{"formula": "4H-silicon carbide", "case": "Mo incorporated on the Si sublattice (Mo_{Si}), 4H polytype, charge -1, spin 3/2, on the quasi-cubic site of Si, about Cs symmetry, nucleus: Si with 4 C at 1.85 to 1.91 Å, 3.06 Å from the atom with the most spin, mean of 3 alike", "xc": "r2SCAN on HSE06 geometries", "Voronoi spin population of the atom [electrons]": 0.020}
{"formula": "Al(CH3CH(CH2)CH3)2Cl adsorbed on Al-terminated D0₂₃-ZrAl3(110)", "xc": "detailed balance with unit sticking on rev-vdW-DF2", "remark": "this method missed its lab check on binding energies; some starts fell apart, so it may be short-lived", "log₁₀ of the desorption rate coefficient in s⁻¹ at 200 °C": 1.9, "log₁₀ of the desorption rate coefficient in s⁻¹ at 300 °C": 4.9, "log₁₀ of the desorption rate coefficient in s⁻¹ at 400 °C": 6.9}
{"formula": "gaseous MoHF4", "case": "name: tetrafluorohydridomolybdenum", "xc": "binary-encounter-Bethe (BEB) theory on G0W0 levels//ωB97X-D3(BJ)", "remark": "not checked against measurements", "total ionisation cross section σ_ion for 12 eV electrons [Å²]": 0.0543, "total ionisation cross section σ_ion for 15 eV electrons [Å²]": 0.224, "total ionisation cross section σ_ion for 20 eV electrons [Å²]": 1.66, "total ionisation cross section σ_ion for 30 eV electrons [Å²]": 4.53, "total ionisation cross section σ_ion for 50 eV electrons [Å²]": 7.48, "total ionisation cross section σ_ion for 70 eV electrons [Å²]": 8.77}
{"formula": "H diffusion along the coincidence interface of Ru(0001) with N-terminated wurtzite AlN(000-1)", "case": "4:3 coincidence cell, rotation angle 30°, AlN strained by 0.5% and 0.5%", "xc": "DFT-r2SCAN", "remark": "this method missed its lab check; an idealized interface", "E_seg relative to the most stable bulk Ru site (negative = bound) [eV]": -0.07}
{"formula": "amorphous HfO2 on monolayer WSe2", "case": "O atom (bonded to 3 Hf at 2.07 to 2.19 Å; 4.1 Å from the defect's centre; 3.0 Å into the amorphous HfO2 from the interface) at an O vacancy (charge +2; 1.5 Å into the amorphous HfO2 from the interface) in a stack", "xc": "HSE06 on HSE06+D3(BJ) geometries", "remark": "one small model of the interface; includes a wider rearrangement of the stack", "ground-state IAO charge of O [e]": -0.81}
{"formula": "monolayer AgBiP2Se6 in the CuInP2S6 structure", "case": "relaxed from a polar start, dipole pointing up", "xc": "HSE06 on r2SCAN+rVV10 geometries", "remark": "not checked against measurements", "out-of-plane 2D polarization (positive upward) [pC/m]": 0.740, "out-of-plane electrostatic potential difference Δφ, vacuum above minus below [V]": 0.084}
{"formula": "otherwise hydrogen-covered germanium (001)-(2×1) surface", "case": "reaction GeCl4(g) → GeCl3* + Cl* (dissociative adsorption; GeCl3 goes to the Sn atom and Cl to the Ge atom) at neighbouring atoms of two dimers in one row (bare Ge and bare Sn), slab model with a 2.56 nm² lateral cell", "xc": "rev-vdW-DF2//r2SCAN+rVV10", "remark": "not checked against measurements", "energy of adsorption before reaction, with negative values for bound states [eV]": -0.43, "reaction energy from separated reactants to product [eV]": -2.07}
{"formula": "bare tetragonal SrTiO3(001), SrO-ended", "case": "ordered monolayer of the alcohol C12H26O (R-OH → RO* + H*, R = dodecyl, H* on a surface anion)", "xc": "rev-vdW-DF2", "remark": "not checked against measurements; a small difference, which magnifies errors", "ΔE_rxn per additional molecule for a coverage change from 3.30 to 4.95 nm⁻² (exothermic if negative) [eV]": -2.1}
{"formula": "amorphous In-Ga-Zn oxide (In:Ga:Zn = 10:1:1)", "case": "O atom (bonded to 2 In and 1 Ga; 2.76 Å from the defect) at an O vacancy (charge +2; the missing O was bonded to 4 In; nearest metals In at 2.1 Å, In at 2.4 Å, In at 2.4 Å, In at 2.7 Å and In at 3.6 Å)", "xc": "LAK on r2SCAN geometries", "remark": "such values missed their lab check; a learned potential made the glass", "¹⁷O quadrupole coupling C_Q (eQV_zz/h) [MHz]": 2.80}
{"formula": "amorphous InGaZnO4 (cooled at 3 K/ps)", "case": "O atom (neighbours Zn at 1.89 Å (which has 4 O), Zn at 1.95 Å (5 O), Zn at 2.05 Å (3 O), In at 2.11 Å (4 O); 2.52 Å from the defect) at an O vacancy holding one H (charge +1; as H on metal; the missing O was bonded to 2 In and 2 Zn; nearest metals Zn at 1.9 Å, In at 2.0 Å, Zn at 2.3 Å, In at 2.4 Å and Ga at 3.4 Å)", "xc": "r2SCAN ΔSCF", "remark": "not checked against measurements; a learned potential made the glass; without the cell's charged background, about 0.2 eV higher per unit of positive charge", "O 1s chemical shift in binding energy, referenced to the average of all O sites in the defect-free film [eV]": 0.16}
{"formula": "cleavage of AlH(CH3)Cl* into AlH(CH3)* and Cl* on Al/Cu-terminated η2-CuAl(001) (setting with b shortest and a longest)", "xc": "r2SCAN+rVV10//rev-vdW-DF2", "remark": "the same calculation in rev-vdW-DF2 missed its lab check", "transition-state energy relative to the adsorbed reactant [eV]": 0.61, "apparent activation energy relative to the gas-phase reactant [eV]": -1.66}
{"formula": "H at an interstitial site in a-In2O3", "case": "site mean", "xc": "HSE06 (relaxed in HSE06) + transition-state theory with r2SCAN prefactors", "remark": "a learned potential made the glass; not checked against measurements; leaves out hops that are too fast for the theory, which lowers the mean", "log10(rate/s⁻¹) at T = 400 °C, Grotthuss-type proton hop from O to O with the lowest barrier, charge +1": 9.2}
{"formula": "gallium antimonide-I", "case": "Ba incorporated on the Ga sublattice (Ba_{Ga})", "xc": "DFT-HSE06", "remark": "an unsure finite-size correction; not converged with the cell's size; a charge may not be stable; unreliable, as a larger cell changes the relaxation energy greatly; not checked against measurements", "reorganization energy for electron capture by the q = 0 defect [eV]": 0.34, "mean phonon energy E_ph for capture of an electron by the 0 charge state [meV]": 13}
{"formula": "Si0.5Ge0.5(100)-(2×1), with one Cl on each dimer atom", "case": "N atom (bonded to 2 H and C, and to Si of the surface; donating 2 H bonds to Cl) of intact adsorbed aniline, coverage 0.82 per nm²", "xc": "HSE06 ΔSCF on r2SCAN+rVV10 geometries", "remark": "one random arrangement of the alloy", "BE(N 1s) relative to E_vac of the surface prior to adsorption (single-line experimental calibration) [eV]": 406.27}
{"formula": "initially clean Rh(111) after adsorption of 4.0 I atoms per nm²", "case": "reaction HI(g) → I(surface) + 1/2 H2(g), periodic surface cell, 0.75 nm² in area", "xc": "rev-vdW-DF2//r2SCAN+rVV10", "remark": "r2SCAN+rVV10 missed its lab check; r2SCAN+rVV10's magnetism here may be an artefact", "ΔE_r averaged over coverage from 0 to this value [eV]": -2.19}
{"formula": "pristine Ru(0001) slab", "case": "band of the rock of CH2 bonded to O and Ru (mixed with the twist of CH2 bonded to O and Ru; one mode per cell) at the reacting site after the step OMe* → H2C=O* + H* (earlier: OMe is adsorbed alone), computational cell 1.0 nm² in area", "xc": "rev-vdW-DF2", "remark": "not checked against measurements; the product may have lower forms", "per-cell infrared absorption intensity for light polarized normal to the surface [km/mol]": 0.0}